First-principles data

According to r2SCAN, zinc blende InSb (biaxial ε∥ = +3%, (111) plane) has an energy relative to the unstrained cell of 16.74 meV/atom and a mean in-plane stress, positive in tension of 2.468 GPa.
At the r2SCAN level, HgZn3OTe3 (R3m) (remark: without LO-TO splitting) shows a top optical phonon of 531 cm-1.
At the PET-OMAD-S (machine-learned potential) level, Zr4GaC2P (P-6m2) shows a lowest optical phonon at the zone centre (negative if imaginary) of 90.57 cm⁻¹.
According to r2SCAN, Mg3ZnSi2O8 (R-3m) has a lowest optical phonon at the zone centre (negative if imaginary) of 143.8 cm⁻¹, a mean lattice thermal conductivity at 300 K of 14.77 W/(m K), a lattice thermal conductivity across the c axis at 300 K of 14.06 W/(m K) and a mean lattice thermal conductivity at 300 K with a single isotope of each element of 15.18 W/(m K).
According to PET-OMAD-S (machine-learned potential), LuTa2Ru3 (P4/mmm) has an energy of formation of -0.4 eV/atom.
At the PET-OMat-S (machine-learned potential) level, LaSe2 (C2/m) shows a volume of 30 Å³/atom.
At the HSE06 level, ZrNi4Ga (F-43m) shows a computed band gap of 0.0 eV.
At the rev-vdW-DF2 level, YAu2 (I4/mmm) shows a volume of 21 Å³/atom.